BEEF-vdW gives Na2MgCdAs2 [P-4m2, #115] a lowest optical phonon frequency at Γ (imaginary shown as negative) of -119.2 cm⁻¹.
GGA-PBEsol predicts that Ba5AsP7 [Cm, #8] (remark: doubtful) has a mean electronic dielectric constant ε∞ of 10.73 and a long-wavelength refractive index n∞ averaged over polarisation directions of 3.275.
HSE06 hybrid DFT gives Al4NPAs2 [P-42m] a V/N of 18.4 Å3/atom.
vdW-DF-cx predicts that Sc2N [P-3m1, #164] (lattice fixed to that of Sc2O) (remark: without LO-TO splitting) has a highest optical phonon frequency at Γ of 475 cm⁻¹.
GGA-PBEsol predicts that InGa2AlAs4 [Cm, #8] (lattice fixed to that of InGa2AlP4) has a theoretical minimum direct band gap of 1.131 eV.
r²SCAN+rVV10 predicts that ScInSb2S6 [R3m] (-3% biaxial strain in the (0001) plane) has a perpendicular strain ε⊥ along the (0001) normal of 2.374 %.
r²SCAN+D3(BJ)+SOC predicts that CdHgZn2Se4 [P3m1, #156] has a ΔEf of -0.63 eV atom⁻¹.
MACE-MPA-0 (machine-learned potential) predicts that KY2NbO6 [R3] has an elastic stiffness c44 of 39.22 GPa, a ν (Hill average) of 0.304, an aggregate compressional wave velocity VP of 5.993 km s⁻¹, a transverse acoustic velocity vT in polycrystalline form of 3.181 km s⁻¹ and an elastic Debye temperature θD of 426.9 K.
HSE06 hybrid DFT gives Be3ZnSeTe3 [Pm] (+2% biaxial strain in the (100) plane) a theoretical minimum direct band gap of 2.312 eV, a strain energy per atom of 7.485 meV/atom and a mean in-plane normal stress in the tension-positive convention of 2.568 GPa.
r2SCAN meta-GGA predicts that KNaCu2Se2 [P-3m1, #164] has a lowest optical phonon frequency at Γ (imaginary shown as negative) of 51.39 cm⁻¹.
r²SCAN+SOC predicts that VHfTaC3 [Imm2] has a V/N of 10.9 Å3/atom.
HSE06 hybrid DFT predicts that In4SOTe4 [Imm2, #44] has a V/N of 40.6 Å3/atom.
GGA-PBEsol gives Ca3PbO5 [P-43m, #215] an electron effective mass of 0.33 m_0.
GGA-PBEsol predicts that Al5P2AsN2 [I-4m2, #119] (under an applied pressure of 1.5 GPa) (remark: without LO-TO splitting) has a highest optical phonon frequency at Γ of 618 cm⁻¹.
DFT-LDA gives chalcopyrite LiGaSe2 a bulk modulus K of 43 GPa.
r2SCAN meta-GGA predicts that MgV2S2O4 [C2/m, #12] has an electron effective mass of 2.07 m_0.
r2SCAN meta-GGA gives Nb2N [P63/mmc, #194] an electronic DOS in a window of about ±0.2 eV centered on the Fermi energy of 0.520 states/eV per atom, a Drude plasma energy ħω_p averaged over directions of 4.450 eV, an intraband plasma energy for polarisation parallel to the basal plane of 5.036 eV, a c-axis Drude plasma frequency of 2.945 eV, a bulk resistivity × MFP, directional mean of 11.31 10⁻¹⁶ Ω m² and an in-plane ρ0 × λ (⊥ c) of 8.863 10⁻¹⁶ Ω m².
PET-OMAD-S (machine-learned potential) predicts that chalcopyrite BeSiAs2 [I-42d, #122] has a direction-averaged lattice contribution to the thermal conductivity at 300 K of 99.95 W m-1 K-1, a phonon thermal conductivity perpendicular to the c-axis at 300 K of 98.93 W m-1 K-1, a phonon thermal conductivity along the c-axis at 300 K of 102.0 W m-1 K-1 and an average κL at 300 K (isotopically pure) of 100.7 W m-1 K-1.
GGA-PBEsol predicts that Cu2Al3 [P-3m1, #164] (-1% strain applied along the [11-20] axis) (remark: without LO-TO splitting) has a highest optical phonon frequency at Γ of 356 cm⁻¹.
optB88-vdW gives Mg2Sc6O [Fm-3m] a theoretical E_gap of 0.00 eV.
GGA-PBEsol predicts that Zr3Ir2PdAl3 [P-62m] has an elastic stiffness c33 of 168.3 GPa, an elastic stiffness c44 of 98.83 GPa, a ν (Hill average) of 0.351, an aggregate compressional wave velocity VP of 5.128 km s⁻¹, a transverse acoustic velocity vT in polycrystalline form of 2.458 km s⁻¹ and an elastic Debye temperature θD of 319.5 K.
SCAN+rVV10 predicts that BiSbS2F2 [Pmn21, #31] (remark: doubtful: the cell and its end members may not have kept one structure) has an enthalpy of mixing ΔH_mix from the Pnma end members BiSF and SbSF of 5.134 meV/atom.
PET-OMAD-S+D3(BJ) (machine-learned potential) gives Sn3S2Se4 [P-3m1, #164] (+3% isotropic strain within the (0001) plane) (remark: doubtful: it relaxed to a cell whose proportions differ from the given one's by over 8%; without LO-TO splitting) a highest optical phonon frequency at Γ of 289 cm⁻¹.
r2SCAN meta-GGA gives Ba2SrH3O3Br3 [R3, #146] a V/N of 21.2 Å3/atom.